Computed values

crystal  symmetry  case  theory  mean atomic volume [Å3/atom]
Cd2ZnSe3  Cc  -  PET-OMat-S+D3(BJ) (machine-learned potential)  26.5
BaHAt  P4/nmm  -  PET-MAD-S 1.6 (machine-learned potential)  31.6
WBa2O5  Pnma  +3% uniaxial strain along [001]  r2SCAN+D3(BJ)-ATM+SOC  15.4
Cd4SSe2Te  R3m  -  r2SCAN  23.5